With r²SCAN+rVV10 with HSE06 band edges, we obtain for a fluorite ThO₂(111)/hexagonal MoTe₂(0001) stack a valence-band offset (ThO₂ minus MoTe₂) of -1.72 eV and a conduction-band offset (ThO₂ minus MoTe₂) of 3.11 eV.
With r²SCAN+rVV10, we obtain for tetragonal AgGaSe₂(101) on a hexagonal InGaO₃(112̄0) substrate an interfacial work of separation of 1.03 J/m², a shortest film–substrate distance of 1.79 Å and an interface dipole Δ of 1.03 eV.
With r²SCAN+rVV10, we obtain for Fm-3m LaMg3(111) on P21/c La2SiO5(010) (remark: this method failed a lab check: work of separation) an interfacial work of separation of 1.45 J/m².
With r²SCAN+rVV10, we obtain for C2/m Ni3Sn4(20-1) on Fddd Ag2SeO4(111) a shortest film–substrate distance of 2.10 Å and an interface dipole Δ of -0.406 eV.
With r²SCAN+rVV10, we obtain for orthorhombic SiSe₂(110) on an orthorhombic Sr₂Ta₂O₇(010) substrate, coincidence cell 2 an interfacial work of separation of 0.238 J/m², a shortest film–substrate distance of 2.95 Å and an interface dipole Δ of -0.480 eV.
With r²SCAN+rVV10 with HSE06 band edges, we obtain for a cubic MgSe₂(110)/tetragonal CuInSe₂(101) stack a valence-band offset (MgSe₂ minus CuInSe₂) of -0.868 eV and a conduction-band offset (MgSe₂ minus CuInSe₂) of 1.06 eV.
With r²SCAN with HSE06 band edges, we obtain for a Sn/AlSb(001) Schottky junction (remark: this method failed a lab check: a barrier's change between two contacts on one III–V crystal; this method failed a lab check: a barrier's change between two nitrides or other such compounds on Si or Ge) an n-type SBH of 0.264 eV and a p-type SBH of 1.31 eV.
With r²SCAN+rVV10 with HSE06 band edges, we obtain for a tetragonal CuAlS₂(101)/tetragonal SnO₂(100) stack a valence-band offset (CuAlS₂ minus SnO₂) of 2.20 eV and a conduction-band offset (CuAlS₂ minus SnO₂) of 2.48 eV.
With r²SCAN+rVV10 with HSE06 band edges, we obtain for rhombohedral NaTlO₂(101̄4) with a rutile RuO₂(100) overlayer (remark: this method failed a lab check: a barrier's change between two metals on one substrate) an n-type SBH of 0.344 eV and a p-type SBH of 1.48 eV.
Calculations on a rhombohedral Sb₂Te₂Se(0001)/cubic GaAs(110) stack, coincidence cell 3 with r²SCAN+rVV10 with HSE06 band edges yield a valence-band offset (Sb₂Te₂Se minus GaAs) of 0.440 eV and a conduction-band offset (Sb₂Te₂Se minus GaAs) of -0.659 eV.
With dielectric-dependent PBE0, we obtain for amorphous TiO2 on GaN (remark: a learned potential made the glass) a theoretical E_g of the dielectric of 4.66 eV.
With r²SCAN+rVV10 with HSE06 band edges, we obtain for F-43m InAs(110) on Pm-3m KHgF3(110) a valence-band offset (InAs minus KHgF₃) of 0.938 eV and a conduction-band offset (InAs minus KHgF₃) of -0.938 eV.
With HSE06 + spin-orbit coupling, we obtain for a Ge/In₀.₃₁₂₅Al₀.₆₈₇₅As₀.₉₃₇₅P₀.₀₆₂₅ heterostructure on a (110) GaAs substrate (remark: this method failed a lab check: barrier for electrons) a conduction-band offset (In₀.₃₁₂₅Al₀.₆₈₇₅As₀.₉₃₇₅P₀.₀₆₂₅ minus Ge) of 0.0243 eV.
Calculations on rhombohedral CuGaO₂(011̄2) on a tetragonal SrHCl(001) substrate with r²SCAN+rVV10 yield an interfacial work of separation of 0.368 J/m², a shortest film–substrate distance of 2.76 Å and an interface dipole Δ of 0.316 eV.
Calculations on MoSeTe on MoTeSe with r²SCAN+rVV10 yield an adhesion energy of 17.6 meV Å⁻², a separation between the two sheets of 3.69 Å and an interface dipole Δ of -0.137 eV.
Calculations on R-3c Al2O3(0001) on Fm-3m ThO2(111) with r²SCAN+rVV10 with HSE06 band edges yield a valence-band offset (Al₂O₃ minus ThO₂) of 0.731 eV and a conduction-band offset (Al₂O₃ minus ThO₂) of 2.90 eV.